GaAl3P2Sb2 (010) in Cm, film thickness 8.2 Å by HSE06 → conduction band minimum below the vacuum level 4.00 eV
Sr2SnO2S2 in C2/m, (010) surface, 7.6 Å film by HSE06 → conduction band minimum below the vacuum level 2.27 eV
Na2CN2 (010) in C2/m, film thickness 4.9 Å by HISS → conduction band minimum below the vacuum level 1.17 eV
ordered Sn0.5Ge0.25Si0.25 (10-10) in P-3m1, 3.7-Å-thick slab passivated with hydrogen by LDA → conduction band minimum below the vacuum level 4.00 eV
RhSbS3, Ni_Rh center in a sheet, 1 out of 8 by HSE06+SOC (remark: doubtful) → conduction band minimum below the vacuum level 5.56 eV
InCl3, freestanding sheet by PBEsol → conduction band minimum below the vacuum level 4.17 eV
InGa2B2Sb5 (11-20) in R3m, film thickness 4.1 Å by LDA → conduction band minimum below the vacuum level 4.03 eV
Li2Ba2PSb (11-20) in P-6m2, film thickness 4.7 Å by LDA → conduction band minimum below the vacuum level 2.22 eV
YWN3 (100) in Ama2, film thickness 7.5 Å by r2SCAN → conduction band minimum below the vacuum level 2.27 eV
TaTi2O6 (11-20) in P-31m, film thickness 5.0 Å by PBEsol → conduction band minimum below the vacuum level 4.30 eV
AgCrP2S6 in P2/c, freestanding sheet, 2-layer slab by r2SCAN (remark: not the ground state) → conduction band minimum below the vacuum level 4.85 eV
Al2GeS in I-42d, (110) surface, 9.9 Å film by rSCAN → conduction band minimum below the vacuum level 4.55 eV
In2AlAs3 (10-10) in P6_3mc, film thickness 3.6 Å by HSE06 → conduction band minimum below the vacuum level 3.28 eV
TeSe2 in R-3m, freestanding sheet, 1-layer by MGGAC → conduction band minimum below the vacuum level 4.96 eV
NaAgF2 (100) in C2/m, film thickness 8.2 Å by HSEsol → conduction band minimum below the vacuum level 3.22 eV
ordered CdS0.4Se0.6 (100) in I-4m2, film thickness 8.5 Å by HSE06 → conduction band minimum below the vacuum level 4.02 eV
CdZnO2 in Pna21, (010) surface, 13.7 Å film by r²SCAN+D3(BJ)-ATM → conduction band minimum below the vacuum level 5.09 eV
Sc4GeO8 (100) in C2/m, film thickness 5.0 Å by vdW-DF3-opt2 → conduction band minimum below the vacuum level 3.75 eV
ordered InAs0.5Sb0.5 (110) in I-42d, film thickness 13.4 Å by PBEsol → conduction band minimum below the vacuum level 4.17 eV
RbCaF3 in P4/mbm, (101) surface, 14.5 Å film by HSE06 → conduction band minimum below the vacuum level 1.53 eV
FrLuS2 (11-20) in R-3m, film thickness 7.9 Å by HSE06 → conduction band minimum below the vacuum level 1.61 eV
Fr2NaAlCl6 (110) in Fm-3m, film thickness 7.3 Å by r2SCAN → conduction band minimum below the vacuum level 2.18 eV
BaYCuSe3 (010) in P2_1/m, film thickness 6.1 Å by HISS → conduction band minimum below the vacuum level 2.95 eV
SiP in R-3m, freestanding sheet, 1-layer by r²SCAN+D3(BJ) → conduction band minimum below the vacuum level 4.14 eV
BaLa2SnO6 in P21/c, (001) surface, 8.7 Å film by PBEsol → conduction band minimum below the vacuum level 1.18 eV
Ba2MgF6 (100) in I4/mmm, film thickness 6.0 Å by HSE12s+SOC → conduction band minimum below the vacuum level 1.39 eV
stishovite (SiO2) in P4_2/mnm, (100)-oriented surface, film thickness 8.4 Å by HSE06 → conduction band minimum below the vacuum level 3.17 eV [observed: SiO2 (phase not stated): electron affinity = 0.9 eV]
HfNAt in Pmmn, freestanding sheet, 2-layer slab by HSE06+D3 → conduction band minimum below the vacuum level 3.56 eV
ScTlGeBr6 (11-20) in P312, film thickness 7.0 Å by HSE06 → conduction band minimum below the vacuum level 3.23 eV
TlF (010) in Pmmn, film thickness 13.3 Å by WC → conduction band minimum below the vacuum level 2.23 eV
Sn5S6 in C2/m, (010) surface, 16.9 Å film by HISS → conduction band minimum below the vacuum level 4.47 eV
Ga5N2As2Sb (11-20) in R3m, film thickness 7.4 Å by PBEsol → conduction band minimum below the vacuum level 3.85 eV